At the HSE level, a nearest-neighbor F_O–v_O pair in monoclinic hafnium dioxide [No. 14] (in the lowest-energy configuration along its migration path) (remark: a rival form or path lies close; not checked against measurements) shows a P_min (q = +1, E_F at VBM), lowest principal value of the elastic dipole tensor P_ij (P > 0 for expansion) of -4.1 eV, a middle eigenvalue of the elastic dipole tensor, charge state +1, E_F at the valence band maximum (positive for lattice expansion) of -0.3 eV and a highest principal component of the elastic dipole tensor, P_max (charge state +1, Fermi level at the valence band maximum, positive for expansion of the host) of 1.1 eV. According to r²SCAN, a N_O center in θ-aluminium oxide (charge-state-specific ground-state geometry) (remark: the supercell may bias an open shell's anisotropy; not checked against measurements) has a minimum principal component of the elastic dipole tensor for q = 0 (positive = expansive) of 0.4 eV, a median of the three elastic dipole tensor eigenvalues for the defect with charge 0 (positive when the crystal tends to expand) of 4.0 eV and a largest principal value of the elastic dipole tensor in charge state 0 (positive for lattice expansion) of 4.7 eV. At the DD-r²SCAN level, a nearest-neighbor As_Si–H_i pair in 4H-silicon carbide (charge-state-specific ground-state geometry) (remark: not checked against measurements) shows a minimum principal component of the elastic dipole tensor for q = 0 (positive = expansive) of 5.5 eV, a median of the three elastic dipole tensor eigenvalues for the defect with charge 0 (positive when the crystal tends to expand) of 6.2 eV and a largest principal value of the elastic dipole tensor in charge state 0 (positive for lattice expansion) of 7.8 eV. At the HSE level, a N_Si center in Si (silicon) (charge-state-specific ground-state geometry) shows a P_min (q = -1, E_F at VBM), lowest principal value of the elastic dipole tensor P_ij (P > 0 for expansion) of -20.5 eV, a middle eigenvalue of the elastic dipole tensor, charge state -1, E_F at the valence band maximum (positive for lattice expansion) of -20.5 eV and a highest principal component of the elastic dipole tensor, P_max (charge state -1, Fermi level at the valence band maximum, positive for expansion of the host) of 0.8 eV. According to HSE, a nearest-neighbor C_N–v_N pair in AlN (aluminum nitride) (in the lowest-energy configuration along its migration path) (remark: a rival form or path lies close; not checked against measurements) has a minimum principal component of the elastic dipole tensor for q = 0 (positive = expansive) of 1.3 eV, a median of the three elastic dipole tensor eigenvalues for the defect with charge 0 (positive when the crystal tends to expand) of 4.1 eV and a largest principal value of the elastic dipole tensor in charge state 0 (positive for lattice expansion) of 5.7 eV.